DFT results

Calculations on interstitial O next to interstitial O in InGaZnO4 (space group P2/m) (with its cations ordered, net spin 0 μB at charge +2 and 1 μB at charge +1, in a metastable form at charge +2) with DFT (r2SCAN) (remark: a lower electronic state was found; one charge is never the lowest (negative U); the pair isn't bound at some charges; one charge would lose its carrier to a band; this method missed its lab check) yield a transition level above valence band (+2/+1) of -0.54 eV and a transition level below conduction band (+2/+1) of 2.33 eV.
With DFT (r2SCAN), we obtain for GaN in the flat-layer P6_3/mmc-type hexagonal structure (planarity imposed), with Zn on 8.33% and Zr on 8.33% of cation sites (pinned to the wurtzite polymorph's (0001) surface mesh, biaxial in-plane strain of -2%, cation disorder from a single Ga40Zn4Zr4N48 SQS) (remark: not checked against measurements) an energy relative to the wurtzite film of 536.4 meV per formula unit.